Sc6O [P-31m], -1.5% uniaxial strain along [0001] by r²SCAN+D3(BJ)-ATM → density of states N(E) averaged over approximately EF ± 0.2 eV 1.387 states/eV per atom, ΔE vs. the undeformed cell 1.594 meV/atom, uniaxial stress (tension positive) -1.846 GPa